Computed values

| crystal | space group | case | theory | remark | result |
|---|---|---|---|---|---|
| AuGaSe2 | P3m1 | on the lattice of AuInSe2 | DFT (PBE) | - | calculated VBM–CBM gap 0.00 eV |
| ordered W0.5Mo0.5Te2 | P-3m1 | -0.8% biaxial strain in the (0001) plane | DFT (PBEsol) | - | electron band mass 0.45 m_0 |
| Hf3Sn | Fm-3m | - | r2SCAN meta-GGA | doubtful: the cell is unstable against strain in DFT | C11 90.55 GPa; C12 128.4 GPa; C44 59.31 GPa |
| Sn2HfTiO6 | Amm2 | on the lattice of Pb2HfTiO6 | PBEsol+U | - | electron band mass 0.36 m_0 |
| Fe3NiB4 | Pmn2_1 | +2.25% biaxial strain in the (100) plane | DFT (PBEsol) | - | mean atomic volume 7.9 Å³ per atom |
| LiBiSCl2 | Cmcm | - | SevenNet-l3i5+D3(BJ) (machine-learned potential) | - | incompressibility 33 GPa |
| Ti6MgAlC2 | P4/mmm | - | DFT (PBEsol) | - | formation energy -0.52 eV atom⁻¹ |
| HgTe5 | Pmna | - | optB88-vdW | doubtful | average DOS within approximately ±0.4 eV of the Fermi level 0.475 states/eV per atom |
| NiCu | Pm-3m | - | MACE-MPA-0 (machine-learned potential) | - | mean atomic volume 11.5 Å³ per atom |
| SnCd3Se2Te2 | Pm | - | DFT-LDA | doubtful: it includes the strain energy of another functional's geometry | formation energy -0.31 eV atom⁻¹ |
| ordered In0.5Ga0.5Se0.5S0.5 | P3m1 | - | GW (G₀W₀@PBE) | - | calculated VBM–CBM gap 1.35 eV |
| ordered Hg0.5Zn0.5S0.5Te0.5 | P3m1 | - | MACE-MPA-0 (machine-learned potential) | - | C44 13.82 GPa; polycrystalline Poisson's ratio ν (Hill average) 0.332; longitudinal sound speed in the polycrystalline material 3.298 km s⁻¹; isotropic aggregate V_S 1.652 km s⁻¹; θ_D from the mean sound velocity 180.9 K |
| MoSi2C3 | P3m1 | +1.5% biaxial strain in the (0001) plane, other dimensions held | PET-OMat-S (machine-learned potential) | - | strain energy 7.479 meV/atom; avg. in-plane stress (+ = tension) 6.633 GPa |
| ordered CuIn0.5Al0.5O2 | C2/m | +1.6% uniaxial strain along [010] | DFT-LDA | - | electron band mass 0.54 m_0 |
| ordered InSe0.5S0.5 | Pm | +2.4% biaxial strain in the (001) plane | PBE+D3(BJ) | - | strain energy 7.569 meV/atom; avg. in-plane stress (+ = tension) 1.754 GPa |
| Nb2Ru4CuAl3 | Amm2 | +1.6% biaxial strain in the (010) plane | r2SCAN meta-GGA | - | a-axis length 3.138 Å; b-axis length 4.210 Å; length of lattice vector c 22.04 Å; mass density 8.379 g/cm^3; average nearest-neighbor distance 2.610 Å; longest Ru bond length in the first coordination shell 3.139 Å |